First-principles data

## Ba<sub>3</sub>Bi<sub>2</sub>F in Cmcm
r²SCAN+rVV10 results
partial DOS of Ba 5d states at E<sub>F</sub> per eV and Ba atom: 0.11
partial DOS of Bi 6s states at E<sub>F</sub> per eV and Bi atom: 0.007
partial DOS of Bi 6p states at E<sub>F</sub> per eV and Bi atom: 0.53
partial DOS of F 2p states at E<sub>F</sub> per eV and F atom: 0.005

## BaNi5Ge2 in Immm
DFT-r2SCAN results
partial DOS of Ba 5d states at E<sub>F</sub> per eV and Ba atom: 0.51
partial DOS of Ni 3d states at E<sub>F</sub> per eV and Ni atom: 0.60
partial DOS of Ge 4s states at E<sub>F</sub> per eV and Ge atom: 0.028
partial DOS of Ge 4p states at E<sub>F</sub> per eV and Ge atom: 0.49

## Sc2Mg2IrIn6 in P4/mmm
DFT-r2SCAN results
partial DOS of Sc 3d states at E<sub>F</sub> per eV and Sc atom: 0.73
partial DOS of Ir 5d states at E<sub>F</sub> per eV and Ir atom: 0.34
partial DOS of In 5s states at E<sub>F</sub> per eV and In atom: 0.040
partial DOS of In 5p states at E<sub>F</sub> per eV and In atom: 0.22

## Sc<sub>2</sub>HfGa in P4/mmm
DFT-r2SCAN results
partial DOS of Sc 3d states at E<sub>F</sub> per eV and Sc atom: 0.93
partial DOS of Hf 5d states at E<sub>F</sub> per eV and Hf atom: 0.98
partial DOS of Ga 4s states at E<sub>F</sub> per eV and Ga atom: 0.023
partial DOS of Ga 4p states at E<sub>F</sub> per eV and Ga atom: 0.29

## MgNi<sub>5</sub>Al<sub>4</sub> in P4/mmm
DFT-r2SCAN results
partial DOS of Ni 3d states at E<sub>F</sub> per eV and Ni atom: 0.54
partial DOS of Al 3p states at E<sub>F</sub> per eV and Al atom: 0.26

## Sr<sub>6</sub>Sb<sub>2</sub>ON in Fm-3m
r²SCAN+rVV10 results
partial DOS of Sr 4d states at E<sub>F</sub> per eV and Sr atom: 0.31
partial DOS of Sb 5s states at E<sub>F</sub> per eV and Sb atom: 0.013
partial DOS of Sb 5p states at E<sub>F</sub> per eV and Sb atom: 0.042
partial DOS of O 2p states at E<sub>F</sub> per eV and O atom: 0.005
partial DOS of N 2p states at E<sub>F</sub> per eV and N atom: 0.006

## NbVFe in Imma
DFT-r2SCAN results
partial DOS of Nb 4d states at E<sub>F</sub> per eV and Nb atom: 0.75
partial DOS of V 3d states at E<sub>F</sub> per eV and V atom: 0.83
partial DOS of Fe 3d states at E<sub>F</sub> per eV and Fe atom: 0.60

## TiNbAu<sub>6</sub> in C2/m
DFT-r2SCAN results
partial DOS of Ti 3d states at E<sub>F</sub> per eV and Ti atom: 1.46
partial DOS of Nb 4d states at E<sub>F</sub> per eV and Nb atom: 1.32
partial DOS of Au 5d states at E<sub>F</sub> per eV and Au atom: 0.10

## CaLa<sub>8</sub>Co<sub>4</sub> in C2/m
DFT-r2SCAN results
partial DOS of Ca 3d states at E<sub>F</sub> per eV and Ca atom: 0.69
partial DOS of La 5d states at E<sub>F</sub> per eV and La atom: 0.75
partial DOS of La 4f states at E<sub>F</sub> per eV and La atom: 0.063
partial DOS of Co 3d states at E<sub>F</sub> per eV and Co atom: 0.22

## Ca<sub>2</sub>NiIr<sub>3</sub>Sb<sub>4</sub> in P-4m2
DFT-r2SCAN results
partial DOS of Ca 3d states at E<sub>F</sub> per eV and Ca atom: 0.31
partial DOS of Ni 3d states at E<sub>F</sub> per eV and Ni atom: 0.80
partial DOS of Ir 5d states at E<sub>F</sub> per eV and Ir atom: 0.57
partial DOS of Sb 5s states at E<sub>F</sub> per eV and Sb atom: 0.027
partial DOS of Sb 5p states at E<sub>F</sub> per eV and Sb atom: 0.35

## Gd<sub>5</sub>CuBi<sub>3</sub> in P6<sub>3</sub>/mcm
r²SCAN+rVV10 results
partial DOS of Gd 5d states at E<sub>F</sub> per eV and Gd atom: 0.48
partial DOS of Gd 4f states at E<sub>F</sub> per eV and Gd atom: 0.011
partial DOS of Cu 3d states at E<sub>F</sub> per eV and Cu atom: 0.058
partial DOS of Bi 6s states at E<sub>F</sub> per eV and Bi atom: 0.020
partial DOS of Bi 6p states at E<sub>F</sub> per eV and Bi atom: 0.069

## Cr<sub>5</sub>Si<sub>3</sub>B in P6<sub>3</sub>/mcm
DFT-r2SCAN results
partial DOS of Cr 3d states at E<sub>F</sub> per eV and Cr atom: 0.97
partial DOS of Si 3p states at E<sub>F</sub> per eV and Si atom: 0.058
partial DOS of B 2p states at E<sub>F</sub> per eV and B atom: 0.065

## Mo<sub>2</sub>AsS<sub>2</sub> in P2<sub>1</sub>/m
DFT-r2SCAN results
partial DOS of Mo 4d states at E<sub>F</sub> per eV and Mo atom: 0.55
partial DOS of As 4s states at E<sub>F</sub> per eV and As atom: 0.007
partial DOS of As 4p states at E<sub>F</sub> per eV and As atom: 0.22
partial DOS of S 3p states at E<sub>F</sub> per eV and S atom: 0.10

## LaNiSi in I41md
DFT-r2SCAN results
partial DOS of La 5d states at E<sub>F</sub> per eV and La atom: 0.75
partial DOS of La 4f states at E<sub>F</sub> per eV and La atom: 0.088
partial DOS of Ni 3d states at E<sub>F</sub> per eV and Ni atom: 0.68
partial DOS of Si 3p states at E<sub>F</sub> per eV and Si atom: 0.74

## Sc3Ru3BP2 in P-62m
DFT-r2SCAN results
partial DOS of Sc 3d states at E<sub>F</sub> per eV and Sc atom: 0.13
partial DOS of Ru 4d states at E<sub>F</sub> per eV and Ru atom: 0.31
partial DOS of B 2p states at E<sub>F</sub> per eV and B atom: 0.052
partial DOS of P 3p states at E<sub>F</sub> per eV and P atom: 0.091

## ZrCuAl in P-62m
DFT-r2SCAN results
partial DOS of Zr 4d states at E<sub>F</sub> per eV and Zr atom: 0.68
partial DOS of Cu 3d states at E<sub>F</sub> per eV and Cu atom: 0.11
partial DOS of Al 3p states at E<sub>F</sub> per eV and Al atom: 0.19

## LaNiAl<sub>4</sub>Ge<sub>2</sub> in R-3m
DFT-r2SCAN results
partial DOS of La 5d states at E<sub>F</sub> per eV and La atom: 0.16
partial DOS of La 4f states at E<sub>F</sub> per eV and La atom: 0.050
partial DOS of Ni 3d states at E<sub>F</sub> per eV and Ni atom: 0.14
partial DOS of Al 3p states at E<sub>F</sub> per eV and Al atom: 0.13
partial DOS of Ge 4s states at E<sub>F</sub> per eV and Ge atom: 0.005
partial DOS of Ge 4p states at E<sub>F</sub> per eV and Ge atom: 0.17

## Ca<sub>3</sub>Ni<sub>2</sub> in R-3
DFT-r2SCAN results
partial DOS of Ca 3d states at E<sub>F</sub> per eV and Ca atom: 0.28
partial DOS of Ni 3d states at E<sub>F</sub> per eV and Ni atom: 0.35

## Pd<sub>5</sub>GeBi in P4/mmm
DFT-r2SCAN results
partial DOS of Pd 4d states at E<sub>F</sub> per eV and Pd atom: 0.28
partial DOS of Ge 4s states at E<sub>F</sub> per eV and Ge atom: 0.11
partial DOS of Ge 4p states at E<sub>F</sub> per eV and Ge atom: 0.17
partial DOS of Bi 6s states at E<sub>F</sub> per eV and Bi atom: 0.055
partial DOS of Bi 6p states at E<sub>F</sub> per eV and Bi atom: 0.73

## VWCr<sub>2</sub> in F-43m
DFT-r2SCAN results
partial DOS of V 3d states at E<sub>F</sub> per eV and V atom: 0.76
partial DOS of W 5d states at E<sub>F</sub> per eV and W atom: 0.54
partial DOS of Cr 3d states at E<sub>F</sub> per eV and Cr atom: 0.69

## Sc4AuGaC2 in P-6m2
DFT-r2SCAN results
partial DOS of Sc 3d states at E<sub>F</sub> per eV and Sc atom: 0.67
partial DOS of Au 5d states at E<sub>F</sub> per eV and Au atom: 0.031
partial DOS of Ga 4s states at E<sub>F</sub> per eV and Ga atom: 0.036
partial DOS of Ga 4p states at E<sub>F</sub> per eV and Ga atom: 0.37
partial DOS of C 2p states at E<sub>F</sub> per eV and C atom: 0.057

## Sc<sub>4</sub>BBi<sub>2</sub> in I4/mmm
DFT-r2SCAN results
partial DOS of Sc 3d states at E<sub>F</sub> per eV and Sc atom: 1.10
partial DOS of B 2p states at E<sub>F</sub> per eV and B atom: 0.052
partial DOS of Bi 6s states at E<sub>F</sub> per eV and Bi atom: 0.006
partial DOS of Bi 6p states at E<sub>F</sub> per eV and Bi atom: 0.042

## WTe<sub>2</sub> in C2/m
r²SCAN+rVV10 results
partial DOS of W 5d states at E<sub>F</sub> per eV and W atom: 0.19
partial DOS of Te 5s states at E<sub>F</sub> per eV and Te atom: 0.001
partial DOS of Te 5p states at E<sub>F</sub> per eV and Te atom: 0.12

## TiNi4Pt in F-43m
DFT-r2SCAN results
partial DOS of Ti 3d states at E<sub>F</sub> per eV and Ti atom: 0.64
partial DOS of Ni 3d states at E<sub>F</sub> per eV and Ni atom: 0.63
partial DOS of Pt 5d states at E<sub>F</sub> per eV and Pt atom: 0.62